At the r²SCAN ΔSCF on r²SCAN+rVV10 geometries level, a surface Ge atom (bonded to 3 Ge, and to Al of the adsorbate; 0.2 Å below the adsorbate-free surface's top heavy atom) beside the adsorbed product of the step AlMe2(OiPr) → AlMe(OiPr)* + Me* on bare Ge(100), with buckled dimers (p(2×2)) (coverage 0.78 per nm²) (remark: its lab check passed, but had no case like this; a 3p hole stands in for the 3d one; the product may have lower forms) shows a core-level Ge 3d5/2 binding energy (from the vacuum level of the adsorbate-free surface, calibrated to one measured line) of 33.67 eV, a core-level Ge 3d5/2 binding-energy shift (relative to the substrate's own line) of -0.13 eV, an initial-state part of the Ge 3d5/2 shift (relative to the substrate's own line) of -0.14 eV and a final-state (screening) part of the Ge 3d5/2 shift (relative to the substrate's own line) of 0.01 eV.